{"formula": "P1 Pb1 Se3", "sg": "P2_1/c", "xc": "revPBE", "remark": "doubtful: it includes the strain energy of another functional's geometry", "formation energy [eV/atom]": -0.26}
{"formula": "Al2 Ca1 O6 Zr1", "sg": "R32", "xc": "PBEsol", "formation energy [eV/atom]": -3.16}
{"formula": "NbMoSSe3", "sg": "P3m1", "case": "-0.5% biaxial strain in the (0001) plane", "xc": "PBE+SOC", "computed band gap [eV]": 0.00}
{"formula": "Al1 In1 O3", "sg": "R3c", "case": "-4.5% uniaxial strain along [11-20]", "xc": "LDA", "energy relative to the unstrained cell [meV/atom]": 19.73, "uniaxial stress, positive in tension [GPa]": -13.82}
{"formula": "B2 Fe1 Ni1", "sg": "Pmn2_1", "case": "-2% biaxial strain in the (001) plane", "xc": "LDA", "remark": "doubtful", "density of states within about 0.2 eV of the Fermi level [states/eV per atom]": 0.245}
{"formula": "As1 Bi1 Se2 Te1", "sg": "R3m", "xc": "PBE+D3(BJ)", "bulk modulus [GPa]": 43}
{"formula": "alpha-Bi", "case": "+3% uniaxial strain along [1-100], other dimensions held", "xc": "PBEsol", "mean distance to the nearest neighbour [Å]": 3.095, "shortest distance from Bi to its first shell of neighbours [Å]": 3.095, "longest distance from Bi to its first shell of neighbours [Å]": 3.554}
{"formula": "SnSSe", "sg": "C2/m", "xc": "PBE+D3(BJ)", "shortest distance from Se to its first shell of neighbours [Å]": 2.716, "longest distance from Se to its first shell of neighbours [Å]": 2.719}
{"formula": "I1 Pb1 Sc1 Se2", "sg": "I-4m2", "xc": "MACE-MPA-0 (machine-learned potential)", "bulk modulus [GPa]": 36}
{"formula": "MnP-type PdGe", "sg": "Pnma", "xc": "PBE", "formation energy [eV/atom]": -0.42}
{"formula": "wurtzite GaN", "case": "+1.5% biaxial strain in the (0001) plane", "xc": "PBE", "lattice constant a [Å]": 3.267, "lattice constant c [Å]": 5.208, "density [g/cm³]": 5.777, "mean distance to the nearest neighbour [Å]": 1.979, "shortest distance from Ga to its first shell of neighbours [Å]": 1.979, "longest distance from Ga to its first shell of neighbours [Å]": 1.987, "experimental value": "unstrained GaN (P63mc): density 6.1 g/cm³ (298 K); unstrained GaN (wurtzite, P63mc): a = 3.189, c = 5.186 Å (298 K)"}
{"formula": "Al2NbRu3", "sg": "P4/mmm", "xc": "MACE-MPA-0 (machine-learned potential)", "volume [Å³/atom]": 14.5}